alpha-AlPO4, O(i) defect | DD-RSH-CAM | (+1/0) defect level above the top of the valence band: 3.53 eV | (+1/0) defect level below the bottom of the conduction band: 7.39 eV | (0/-1) defect level above the top of the valence band: 6.30 eV | (0/-1) defect level below the bottom of the conduction band: 4.63 eV | (-1/-2) defect level above the top of the valence band: 6.50 eV | (-1/-2) defect level below the bottom of the conduction band: 4.43 eV
CdI2-type NiO2 | r2SCAN+rVV10 | theoretical bandgap energy: 1.26 eV
(101)-oriented Cu1 Ir1 S4 Sn1 surface [Imma], half a plane of Sn termination above Cu, from the bulk band edges | HSE06 | IP: 5.46 eV
monoclinic HfO2 [P21/c], H(i)-Sc(Hf) complex | HSE06 | binding energy of the complex (isolated defects minus complex) for (Sc(Hf)–H(i))^• from Sc(Hf)^× + H(i)^•: 0.27 eV | binding energy of the complex (isolated defects minus complex) for (Sc(Hf)–H(i))^× from Sc(Hf)′ + H(i)^•: 0.50 eV | binding energy of the complex (isolated defects minus complex) for (Sc(Hf)–H(i))′′ from Sc(Hf)′ + H(i)′: -0.13 eV
orthorhombic Si2N2O, interstitial B diffusion, q = -1 | HSE06 (remark: this method missed its lab check) | migration barrier in the (0 0 1) plane: 3.40 eV
brannerite-type MgV2O6, O(i) defect | r2SCAN with HSE06 band edges | full width at half maximum of the emission band at 300 K for hole capture at charge -2: 0.61 eV
(11-20)-oriented α-Li3AlH6 surface, half a plane of Li termination above 2 H | r2SCAN | outward shift δz of outer Li atoms with respect to mid-slab: -0.51 angstrom
cubic Y2O3 [Ia-3], vacancy of O next to interstitial H | r2SCAN (remark: the atom fills the vacancy) | (+3/+1) defect level above the top of the valence band: 1.11 eV | (+1/-1) defect level above the top of the valence band: 4.14 eV
(10-10)-oriented Cu1 Ho3 S7 Si1 surface [P63], S termination above S and Ho, from the bulk band edges | r2SCAN (remark: 4f levels left out) | IP: 5.86 eV
Mg0.125Zn0.875SiP2 [I-42d], random alloy | r2SCAN | ΔE_f: -0.41 eV atom⁻¹
HfNi5 [F-43m], (100) surface, ending in half a plane of Ni over 2 Ni | r2SCAN | work function φ: 4.72 eV
Ca1 Ge1 O3 [P-1], O(i) defect | r2SCAN with HSE06 band edges | unpaired electron number in the q = +1 state: 1 | unpaired electron number in the q = 0 state: 0.00 | unpaired electron number in the q = -2 state: 0.00
Zr2Pt2GaSb [I-42d], O on Sb's site | r2SCAN with HSE06 band edges (remark: further charges may be stable) | (0/-1) defect level above the top of the valence band: 0.41 eV | (0/-1) defect level below the bottom of the conduction band: 0.99 eV | (-1/-2) defect level above the top of the valence band: 0.99 eV | (-1/-2) defect level below the bottom of the conduction band: 0.41 eV | (-2/-3) defect level above the top of the valence band: 1.13 eV | (-2/-3) defect level below the bottom of the conduction band: 0.27 eV
alpha-quartz SiO2 [P3221], Zr on Si's site next to interstitial H | HSE06 | (+1/-1) defect level above the top of the valence band: 4.91 eV | (+1/-1) defect level below the bottom of the conduction band: 2.87 eV
La1 O9 Sb3 [Cmcm], O(i) defect | r2SCAN with HSE06 band edges | unpaired electron number in the q = +2 state: 0.00 | unpaired electron number in the q = +1 state: 1 | unpaired electron number in the q = 0 state: 0.00 | unpaired electron number in the q = -2 state: 0.00
In1 P1, Pt(i) defect | r2SCAN+rVV10 with HSE06 band edges (remark: further charges may be stable) | luminescence band width at 300 K for capture of an electron by the defect with charge +1: 0.23 eV